Simulation summary

[r²SCAN] 4H-SiC, (P_C + Mg_Si) complex, on the quasi-cubic site of C and the quasi-cubic site of Si, net spin 1 μB at charge 0 and 0 μB at charge -1 (remark: such energies were too low in their lab check): classical (Franck-Condon) emission energy for radiative electron capture at charge 0 = 1.70 eV, E_opt (vertical), electron photoionization to the conduction band from charge -1 = 2.23 eV, photon energy of vertical emission on hole capture at charge -1, if radiative = 0.38 eV, vertical photoionization energy for hole emission from charge state 0 = 0.91 eV